Task: estimate the r2SCAN+rVV10 result for cubic GaN(110) with a KNdTe2(10-14) overlayer.
Answer: ideal work of separation 1.17 J/m^2, smallest cross-interface atomic separation 2.58 angstrom and interface dipole Δ -0.587 eV

Task: estimate the r2SCAN+rVV10 result for Ti6O(0001) with a LaH2(111) overlayer.
Answer: ideal work of separation 2.35 J/m^2, smallest cross-interface atomic separation 1.97 angstrom and CPD -1.85 eV

Task: estimate the r2SCAN+rVV10 result for TmNiSb(110) with a LaYO3(001) overlayer.
Answer: ideal work of separation 2.07 J/m^2, smallest cross-interface atomic separation 2.07 angstrom and interface dipole Δ -1.18 eV

Task: estimate the r2SCAN+rVV10 result for BeTe(110) with a ZnIn2Se4(100) overlayer.
Answer: ideal work of separation 0.425 J/m^2, smallest cross-interface atomic separation 2.18 angstrom and interface dipole Δ 0.0514 eV

Task: estimate the r2SCAN+rVV10 result for NiSi2(111) with an In(101) overlayer.
Answer: ideal work of separation 1.41 J/m^2, smallest cross-interface atomic separation 2.68 angstrom and CPD -0.620 eV

Q: What does r2SCAN+rVV10 give for Fm-3m Pd(110) on Pbam Pb3O4(100) (remark: this method failed a lab check: work of separation)?
A: The ideal work of separation is 1.39 J/m^2.

Q: What does r2SCAN+rVV10 give for Ge(100) with a CaHBr(001) overlayer?
A: The ideal work of separation is 0.326 J/m^2, the smallest cross-interface atomic separation is 3.56 angstrom and the interface dipole Δ is 0.541 eV.

Task: estimate the r2SCAN+rVV10 result for LaCuOS(001) with an Au2O3(110) overlayer.
Answer: ideal work of separation 2.91 J/m^2, smallest cross-interface atomic separation 1.81 angstrom and interface dipole Δ 2.44 eV

Q: What does r2SCAN+rVV10 give for Fm-3m SrO(100) on R-3m KPrO2(10-14)?
A: The ideal work of separation is 1.48 J/m^2, the smallest cross-interface atomic separation is 2.46 angstrom and the interface dipole Δ is 0.0176 eV.

Q: What does r2SCAN+rVV10 give for Hf(0001) with a NiSi2(111) overlayer, fit 2?
A: The ideal work of separation is 3.58 J/m^2, the smallest cross-interface atomic separation is 2.53 angstrom and the CPD is 0.0626 eV.

Q: What does r2SCAN+rVV10 give for BaMgF4(010) with a HfSi2(021) overlayer (remark: this method failed a lab check: work of separation)?
A: The ideal work of separation is 0.310 J/m^2.

Q: What does r2SCAN+rVV10 give for Pnma BaSi2O5(100) on Pmn21 Cu2HgSiSe4(010)?
A: The ideal work of separation is 0.223 J/m^2, the smallest cross-interface atomic separation is 3.25 angstrom and the interface dipole Δ is -0.170 eV.